With r²SCAN+rVV10//rev-vdW-DF2, we obtain for SiH3Cl* → SiH2Cl* + H* on the Si-terminated tetragonal MoSi2(112) surface with 4.0 PF3/nm² preadsorbed (1.24 nm² of surface per periodic cell) (remark: the same calculation in rev-vdW-DF2 missed its lab check on clean surfaces' barriers; an adsorbed state may be short-lived; the layer has a lower arrangement that the search missed; the search may have missed a lower arrangement of the layer) an activation barrier relative to the adsorbed reactant of 0.43 eV. Calculations on the reaction CH3* → CH2* + H* on Co/Si-terminated CoSi2(110) with r²SCAN+rVV10//rev-vdW-DF2 (remark: the same calculation in rev-vdW-DF2 missed its lab check) yield an activation barrier relative to the adsorbed reactant of 0.55 eV. Calculations on HCOOH* → HCO* + OH* on CO-precovered Ir(111) (3.9 CO/nm²) (1.03 nm² of surface per periodic cell) with optB88-vdW//rev-vdW-DF2 (remark: the same calculation in rev-vdW-DF2 missed its lab check on clean surfaces' barriers) yield an activation barrier relative to the adsorbed reactant of 0.49 eV, an activation energy of the reverse reaction from the separately adsorbed products of 0.16 eV and a change in transition-state energy from the clean surface, with both energies relative to the gas of 0.15 eV. Calculations on NH2(ads) → NH(ads) + H(ads) on RuAl(110) with mixed Al/Ru termination with optB88-vdW//rev-vdW-DF2 (remark: the same calculation in rev-vdW-DF2 missed its lab check) yield an activation barrier relative to the adsorbed reactant of 0.73 eV. With RPBE//rev-vdW-DF2, we obtain for adsorbed CH3C(CH3)NCCH3 → adsorbed CH3C(CH2)NCCH3 + adsorbed H on θ-CuAl2(101) with Al/Cu termination an activation barrier relative to the adsorbed reactant of 0.99 eV. With RPBE//rev-vdW-DF2, we obtain for the reaction MoCp(CO)2(NO)* → Mo(cyclo[CCHCHCHCH])(CO)2(NO)* + H* on Mo(321) precovered with 6.6 CO per nm² (1.67 nm² of surface per periodic cell) an activation barrier relative to the adsorbed reactant of 1.90 eV, an E_TS relative to the gas-phase reactant of 0.40 eV and a change in transition-state energy from the clean surface, with both energies relative to the gas of 2.29 eV. With RPBE//rev-vdW-DF2, we obtain for the reaction Al(CH3)3Cl* → Al(CH3)2Cl* + CH3* on Rh(100) (remark: further bonds break past the saddle) an activation barrier relative to the adsorbed reactant of 0.19 eV. With r²SCAN+rVV10//rev-vdW-DF2, we obtain for the HCHO* → HCO* + H* step on an Ru(0001) slab with 3.1 Me-amd per nm² already adsorbed (1.59 nm² cell, Me-amd: N,N'-dimethylacetamidinate) (remark: the same calculation in rev-vdW-DF2 missed its lab check on clean surfaces' barriers) an activation barrier relative to the adsorbed reactant of 0.09 eV. Calculations on C2H5* → CH3* + CH2* on the Al/Cu-terminated η2-CuAl(001) surface, indexed with b < c < a with rev-vdW-DF2 (remark: this method missed its lab check) yield an activation barrier relative to the adsorbed reactant of 2.33 eV. With RPBE//rev-vdW-DF2, we obtain for the reaction Ni(dmap)2* → Ni(dmap)* + dmap* on Al/Ni-terminated NiAl(110) precovered with 4.9 C2H5 per nm² (1.64 nm² cell, dmap: 1-dimethylamino-2-propoxide) (remark: the layer rearranges into a higher form than its reference, and a lower one may exist; the saddle is mainly another motion than the bond's breaking; DFT didn't follow the whole path; the reactant is unbound in this method, so this means little) an activation barrier relative to the adsorbed reactant of 2.42 eV. With RPBE//rev-vdW-DF2, we obtain for the reaction Ni(dmap)2* → Ni(CH3N(CH3)CHCH(CH3)O)(dmap)* + H* on Ni/Si-terminated NiSi(111) precovered with 2.6 N(CH3)2 per nm² (1.54 nm² cell, dmap: 1-dimethylamino-2-propoxide) (remark: the layer rearranges into a higher form than its reference, and a lower one may exist; the reactant is unbound in this method, so this means little) an activation barrier relative to the adsorbed reactant of 2.46 eV. Calculations on CHNH2(ads) → NH2(ads) + CH(ads) on Ni2Al3(10-11) with Al termination with rev-vdW-DF2 (remark: this method missed its lab check) yield an activation barrier relative to the adsorbed reactant of 0.85 eV. Calculations on the SiI2OCH(CH3)2* fragmentation step giving CH3CH(CH3)O* + SiI2* on a Ti5Si3(0001) slab with an Si/Ti mixed termination with optB88-vdW//rev-vdW-DF2 (remark: the same calculation in rev-vdW-DF2 missed its lab check; the program warned about an electronic state; the saddle has no imaginary mode on a rigid slab) yield an activation barrier relative to the adsorbed reactant of 0.98 eV. With rev-vdW-DF2, we obtain for the reaction H2O* → OH* + H* on Si-terminated Mo3Si(110) precovered with 17.7 O per nm² (1.35 nm² cell) (remark: this method missed its lab check on clean surfaces' barriers; the surface itself rearranges; the layer rearranges into a lower form than its reference; the layer has a lower arrangement that the search missed; the barrier may be far too high, as the path may not begin at the reactant's lowest pose; counts from the reactant's rearranged layer; the top may be too high, as its layer is in a higher form than the reactant's; may include a further rebuilding of the surface; only an estimate, as no saddle converged) an activation barrier relative to the adsorbed reactant of 2.66 eV. Calculations on the reaction TiCpCl3* → TiCpCl2* + Cl* on Si-terminated C54-TiSi2(111) precovered with 3.7 N(CH3)2 per nm² (1.36 nm² of surface per periodic cell) with r²SCAN+rVV10//rev-vdW-DF2 (remark: the same calculation in rev-vdW-DF2 missed its lab check on clean surfaces' barriers; the layer rearranges into a higher form than its reference, and a lower one may exist) yield an activation barrier relative to the adsorbed reactant of 1.18 eV and an E_TS relative to the gas-phase reactant of 0.48 eV. Calculations on the reaction HfHCp(NH)Cl* → HfHCp(NH)* + Cl* on Hf/N-terminated HfN(100) with optB88-vdW//rev-vdW-DF2 (remark: the same calculation in rev-vdW-DF2 missed its lab check) yield an activation barrier relative to the adsorbed reactant of 0.24 eV. With RPBE//rev-vdW-DF2, we obtain for the reaction NiCp(NO)* → Ni(cyclo[CCHCHCHCH])(NO)* + H* on Si-terminated NiSi2(111) precovered with 7.8 H per nm² (1.15 nm² of surface per periodic cell) (remark: the layer rearranges into a higher form than its reference, and a lower one may exist; the surface itself rearranges; the reactant is unbound in this method, so this means little) an activation barrier relative to the adsorbed reactant of 1.64 eV. Calculations on the reaction SiH2OC(CH3)(CHC(CH3)(O))* → acac* + SiH2* on Pt(111) (acac: acetylacetonate) with RPBE//rev-vdW-DF2 yield an activation barrier relative to the adsorbed reactant of 0.44 eV.